Simulation summary

crystal & space group & method & result \\
\hline
BaIrNiGa & No. 160 & MACE-MPA-0 (machine-learned potential) & elastic stiffness coefficient c$_{44}$ 4.48 GPa; Poisson's ratio (Hill) 0.391 \\
ZnTaN2 & P4/mmm & PET-OMat-S (machine-learned potential) & elastic stiffness coefficient c$_{44}$ 111.1 GPa; Poisson's ratio (Hill) 0.291; isotropic aggregate V$_{P}$ 6.439 km/s; speed of sound (shear waves, polycrystal) 3.494 km/s; θ$_{D}$ from the mean sound velocity 529.9 K \\